First-principles data

| formula | system | functional | remark | result |
|---|---|---|---|---|
| BCl3 on amorphous Si2N2O with 1.7 NH2/nm², 3.4 OH/nm² and 3.4 NH/nm² | 0.85 intact molecules per nm² | rev-vdW-DF2//r2SCAN+rVV10 | not checked against measurements; one small patch, and a learned potential made the glass; the surface is metastable, as it has a lower form; a bond of the surface opens | adsorption energy, defined as E(adsorbate/surface) − E(surface) − E(free adsorbate) -1.39 eV |
| CH3CH2I on Ru(0001) in the presence of preadsorbed EtCp (1.9 ligands/nm²) | 1.59 nm² surface supercell | rev-vdW-DF2 | this method missed its lab check on clean surfaces | energy of adsorption (negative = exothermic) -1.24 eV |
| NH3 on the (110) surface of molybdenum | - | r2SCAN+rVV10//rev-vdW-DF2 | the same calculation in rev-vdW-DF2 missed its lab check | energy of adsorption (negative = exothermic) -1.21 eV |
| iPrOH adsorbed on α-cristobalite SiO2(101) with 2.4 OSiMe3 and 2.4 OH per nm² | coverage 0.61 per nm², intact | rev-vdW-DF2//r2SCAN+rVV10 | not checked against measurements; one of several forms of this termination | adsorption energy, defined as E(adsorbate/surface) − E(surface) − E(free adsorbate) -0.75 eV |